ordered Ta0.5Nb0.5MoP2 (No. 38), Pb dopant on a Mo site (PbMo) (site 1 of 2), 1 in 6
functional: MACE-MPA-0 (machine-learned potential)
substitution energy: 3.96 eV

Al3As2Sb (P3m1), (11-20) surface, 8.3 Å film
functional: PBE
E_vac − E_VBM: 4.97 eV

SeTeTi (No. 160), free-standing 2D crystal, 3 layers
functional: LDA
remark: doubtful
density of states within about 0.2 eV of the Fermi energy: 0.488 states/eV per atom

FeSb2, (010) slab, about 10 Å thick
functional: revPBE
total magnetic moment per atom: 0.53 μB per atom